| Compound | Symmetry | Functional | Result |
|---|---|---|---|
| MnN2Cl2 | C2/m, monoclinic | r2SCAN with spin–orbit coupling | magnetic anisotropy energy density 0.011 MJ/m³; MCA energy 0.0075 meV per magnetic atom |
| CoNi5Ir6 | Immm | r2SCAN with spin–orbit coupling | magnetic anisotropy energy density 0.70 MJ/m³; MCA energy 0.16 meV per magnetic atom |
| NbCo4Ga3 | R-3m, rhombohedral | r2SCAN with spin–orbit coupling | magnetic anisotropy energy density -0.25 MJ/m³; MCA energy -0.038 meV per magnetic atom |
| La5Fe2Au | I4/mcm | r2SCAN with spin–orbit coupling | magnetic anisotropy energy density 1.75 MJ/m³; MCA energy 1.2 meV per magnetic atom |
| Cr5Ge3C | P6_3/mcm, hexagonal | r2SCAN with spin–orbit coupling | magnetic anisotropy energy density -0.27 MJ/m³; MCA energy -0.040 meV per magnetic atom |
| VRh4CuGa2 | P4/mmm, tetragonal | r2SCAN with spin–orbit coupling | magnetic anisotropy energy density -0.067 MJ/m³; MCA energy -0.088 meV per magnetic atom |
| V5P3N | P63/mcm | r2SCAN with spin–orbit coupling | magnetic anisotropy energy density -0.12 MJ/m³; MCA energy -0.025 meV per magnetic atom |
| VWCrRh9 | R3m, rhombohedral | r2SCAN with spin–orbit coupling | magnetic anisotropy energy density 0.17 MJ/m³; MCA energy 0.17 meV per magnetic atom |
| VNi3Al2 | P4/mmm | r2SCAN with spin–orbit coupling | magnetic anisotropy energy density -0.050 MJ/m³; MCA energy -0.022 meV per magnetic atom |
| C24H24MnN6O10 | P-1, triclinic | r2SCAN with spin–orbit coupling | magnetic anisotropy energy density 0.0022 MJ/m³; MCA energy 0.0082 meV per magnetic atom |
| CrNi6Au | P4/mmm, tetragonal | r2SCAN with spin–orbit coupling | magnetic anisotropy energy density -0.028 MJ/m³; MCA energy -0.0082 meV per magnetic atom |
| FeCo2Pt | I-4m2, tetragonal | r2SCAN with spin–orbit coupling | magnetic anisotropy energy density 1.57 MJ/m³; MCA energy 0.16 meV per magnetic atom; μ₀H_a 2.4 T; magnetic hardness parameter √(K/(μ₀M_s²)) 0.84; theoretical (BH)_max 557 kJ/m³ |
| WNi14Cu | P4/mmm, tetragonal | r2SCAN with spin–orbit coupling | magnetic anisotropy energy density -0.88 MJ/m³; MCA energy -0.079 meV per magnetic atom |
| VFe6Si5 | Immm, orthorhombic | r2SCAN with spin–orbit coupling | magnetic anisotropy energy density 0.10 MJ/m³; MCA energy 0.014 meV per magnetic atom |
| LaCo2Al | R-3m, rhombohedral | r2SCAN with spin–orbit coupling | magnetic anisotropy energy density -1.18 MJ/m³; MCA energy -0.29 meV per magnetic atom |
| MnNi12Si3 | P4/mmm, tetragonal | r2SCAN with spin–orbit coupling | magnetic anisotropy energy density 0.078 MJ/m³; MCA energy 0.042 meV per magnetic atom |
| BiCr2TaO8 | Cmmm, orthorhombic | r2SCAN with spin–orbit coupling | magnetic anisotropy energy density 0.067 MJ/m³; MCA energy 0.029 meV per magnetic atom |
| Sc5Co4Au | P4/mmm, tetragonal | r2SCAN with spin–orbit coupling | magnetic anisotropy energy density -0.047 MJ/m³; MCA energy -0.012 meV per magnetic atom |
| CrFeRh6 | P4/mmm, tetragonal | r2SCAN with spin–orbit coupling | magnetic anisotropy energy density -0.44 MJ/m³; MCA energy -0.15 meV per magnetic atom |
| CoPtGe | P21/m | r2SCAN with spin–orbit coupling | magnetic anisotropy energy density 1.03 MJ/m³; MCA energy 0.27 meV per magnetic atom; μ₀H_a 6.4 T; magnetic hardness parameter √(K/(μ₀M_s²)) 2.81; theoretical (BH)_max 33 kJ/m³ |
| Ta2MoFe | P4/mmm | r2SCAN with spin–orbit coupling | magnetic anisotropy energy density 4.89 MJ/m³; MCA energy 1.9 meV per magnetic atom |
| LaMgMnGe2 | I-4m2, tetragonal | r2SCAN with spin–orbit coupling | magnetic anisotropy energy density 0.11 MJ/m³; MCA energy 0.075 meV per magnetic atom; μ₀H_a 0.72 T; magnetic hardness parameter √(K/(μ₀M_s²)) 0.95 |
| Ti2V11 | R-3m | r2SCAN with spin–orbit coupling | magnetic anisotropy energy density 0.014 MJ/m³; MCA energy 0.0040 meV per magnetic atom |
| ZrCo2Ga3 | P6/mmm, hexagonal | r2SCAN with spin–orbit coupling | magnetic anisotropy energy density -0.51 MJ/m³; MCA energy -0.14 meV per magnetic atom |